DFT results

Calculations on Mo((CH3)3CN)2(N(CH3)2)(NH2) adsorbed on Mo/N-terminated β-Mo2N(001) with optB88-vdW//rev-vdW-DF2 (remark: the same calculation in rev-vdW-DF2 missed its lab check) yield an energy of formation from Mo(s), CH<sub>4</sub>(g), NH<sub>3</sub>(g) and H<sub>2</sub>(g) of 2.05 eV.

With r2SCAN+rVV10//rev-vdW-DF2, we obtain for Rh(cyclo[C(CHCH3)CHCHCHCH])(chd) adsorbed on Rh(111) (chd: 1,3-cyclohexadiene) (remark: the same calculation in rev-vdW-DF2 missed its lab check; the slab's lower magnetic state isn't used) a formation energy (reference species: Rh(s), CH<sub>4</sub>(g), H<sub>2</sub>(g)) of 11.69 eV.

Calculations on Al(CH<sub>3</sub>)Cl_ads on molybdenum (111) with r2SCAN+rVV10//rev-vdW-DF2 (remark: the same calculation in rev-vdW-DF2 missed its lab check; some starts fell apart, so it may be short-lived) yield an energy of formation from Al(s), CH<sub>4</sub>(g), HCl(g) and H<sub>2</sub>(g) of -3.40 eV.

Calculations on BN(C(CH<sub>3</sub>)(NCH(CH<sub>3</sub>)<sub>2</sub>))(CH(CH<sub>3</sub>)<sub>2</sub>)* on Cu(111) with r2SCAN+rVV10//rev-vdW-DF2 (remark: the same calculation in rev-vdW-DF2 missed its lab check) yield an E<sub>f</sub> (vs. BH<sub>3</sub>(g), NH<sub>3</sub>(g), CH<sub>4</sub>(g), H<sub>2</sub>(g)) of 5.47 eV.

Calculations on CH<sub>3</sub>CH(CH<sub>3</sub>)O_ads on iridium (111) with rev-vdW-DF2 (remark: this method missed its lab check) yield a formation energy referenced to gas-phase CH<sub>4</sub>, H<sub>2</sub>O and H<sub>2</sub> of 1.82 eV.

With RPBE//rev-vdW-DF2, we obtain for CHCCHCHC* on Al-terminated θ-CuAl<sub>2</sub>(001) (remark: the same calculation in rev-vdW-DF2 missed its lab check) a ΔE<sub>form</sub> (ref. CH<sub>4</sub>(g) and H<sub>2</sub>(g)) of 6.94 eV.

With r2SCAN+rVV10//rev-vdW-DF2, we obtain for Al(acac)(CH<sub>3</sub>) on the Ru(0001) surface (acac: acetylacetonate) (remark: the same calculation in rev-vdW-DF2 missed its lab check) an energy of formation from Al(s), CH<sub>4</sub>(g), H<sub>2</sub>O(g) and H<sub>2</sub>(g) of 1.89 eV.

Calculations on a cyclo[CH<sub>2</sub>CH<sub>2</sub>CH<sub>2</sub>CH<sub>2</sub>CH] ring adsorbed on the Si-terminated TiSi<sub>2</sub>(111) surface (C54 structure) with rev-vdW-DF2 (remark: this method missed its lab check) yield a ΔE<sub>form</sub> (ref. CH<sub>4</sub>(g) and H<sub>2</sub>(g)) of 3.38 eV.

With rev-vdW-DF2, we obtain for CH2C(O)O adsorbed on Pt(111) (remark: this method missed its lab check) a formation energy referenced to gas-phase CH<sub>4</sub>, H<sub>2</sub>O and H<sub>2</sub> of 3.04 eV.

Calculations on CHCHCCCHCHCC adsorbed on the Al/Ir-terminated IrAl(110) surface with optB88-vdW//rev-vdW-DF2 (remark: the same calculation in rev-vdW-DF2 missed its lab check) yield a ΔE<sub>form</sub> (ref. CH<sub>4</sub>(g) and H<sub>2</sub>(g)) of 10.27 eV.

With DD-PBE0, we obtain for F on O's site in amorphous InGaZnO4 (at an O site originally bonded to Zn at 1.97 Å, In at 2.06 Å, In at 2.20 Å, In at 2.21 Å, Fermi level at the conduction band minimum, against ½F2 and ½O2) (remark: a learned potential made the glass; not checked against measurements; one site in one model; the ion has left its site, so it's more like an interstitial near a neutral vacancy) an E^f (q = -1) of -0.80 eV.

With HISS, we obtain for self-trapped holes (peroxide, charge state +2) in amorphous Ga-Zn-O (Ga:Zn = 1:1) (on atoms within a few Å of an O site of the highest valence state, which started with Zn bonds of 1.84, 1.85 and 1.94 Å, for E<sub>C</sub> − E<sub>F</sub> = 0, perfect film taken as zero) (remark: a learned potential made the glass; not checked against measurements, and a related check on crystals missed; one site in one model) an E^f (q = +2) of 5.88 eV.

With r2SCAN+rVV10//rev-vdW-DF2, we obtain for BO surface species on a NiSi<sub>2</sub>(111) slab with silicon termination (remark: the same calculation in rev-vdW-DF2 missed its lab check) a formation energy referenced to gas-phase BH<sub>3</sub>, H<sub>2</sub>O and H<sub>2</sub> of -1.25 eV.

Calculations on an O vacancy near the interface of HfO2/SiO2 on Si(001) (1.3 Å into the amorphous SiO2 from interface 4, the lower (001) face of Si against SiO2, at a site bonded to 2 Si, Fermi level at the VBM of Si, against O2 molecules) with r²SCAN (remark: one site in one model; not checked against measurements) yield a defect formation energy E<sub>f</sub> for q = +2 of 7.09 eV, a defect formation energy E<sub>f</sub> for q = +1 of 7.03 eV and a defect formation energy E<sub>f</sub> for q = 0 of 5.72 eV.

Calculations on F_i in a-In-Ga-Zn-O (In:Ga:Zn = 4:1:1) (fluoride site at q = -1, bond lengths F–Zn 2.01 and 2.15 Å, F–In 2.26 Å, E<sub>F</sub> at the CBM, relative to ½F<sub>2</sub>) with HSE (remark: a learned potential made the glass; not checked against measurements; one site in one model) yield an E^f (q = -1) of -3.05 eV.

Calculations on CH<sub>3</sub>N(CH<sub>3</sub>)CH<sub>2</sub>CHN(CH<sub>3</sub>)CH<sub>3</sub> adsorbed on the Al/Co-terminated CoAl(110) surface with rev-vdW-DF2 (remark: this method missed its lab check) yield a formation energy referenced to gas-phase CH<sub>4</sub>, NH<sub>3</sub> and H<sub>2</sub> of 4.55 eV.